the reaction Ti(CH3)(Cp)* → Ti(CH3)* + (Cp)* on Al-terminated Al3Ti(110) by harmonic transition-state theory on rev-vdW-DF2 (remark: this method missed its lab check on barriers; the saddle has no imaginary mode on a rigid slab; a much lower path may exist; DFT didn't follow the whole path) => base-10 logarithm of the forward reaction rate constant in s⁻¹ at 200 °C -4.2, base-10 logarithm of the forward reaction rate constant in s⁻¹ at 300 °C -0.9, base-10 logarithm of the forward reaction rate constant in s⁻¹ at 400 °C 1.5, log10 of the backward rate constant in site⁻¹ s⁻¹ at 300 °C and unit coverages 9.3